Calculated properties

3R-AgGaO2, at 10 GPa
functional: HSE06
theoretical band gap: 2.22 eV
experiment: AgGaO2 (α, delafossite, R-3m) at ambient pressure: band gap = 2.38 eV

K2PbGeBr6 in R3, at 3 GPa
functional: DD-PBE0
theoretical band gap: 2.95 eV

Al2SeTe4 in I4/m
functional: r2SCANh
theoretical band gap: 1.66 eV

Y2Ag2Se3S in Cm, at 4 GPa
functional: HSE06
theoretical band gap: 2.35 eV

delta′-NbN in P63/mmc, -1.5% uniaxial strain along [1-100]
functional: HSE06
theoretical band gap: 0.00 eV
experiment: unstrained NbN (δ, cubic, Fm-3m): band gap = 0 eV (a metal, no gap)

CsLiMgS2 in C2/m
functional: evGW@r2SCAN
theoretical band gap: 5.62 eV

Ge6ScZr2 in P6/mmm
functional: PBEsol
theoretical band gap: 0.00 eV

AsBi3F4O4 in P1
functional: DD-RSH-CAM
theoretical band gap: 5.67 eV